DFT results

Mg2Si (Fm-3m), (111) surface, 11.0 Å slab by LDA -> ionization potential (IP) 3.52 eV
In2Al3P3As2 (Cm), (010) surface, 6.1 Å film by r²SCAN -> ionization potential (IP) 5.63 eV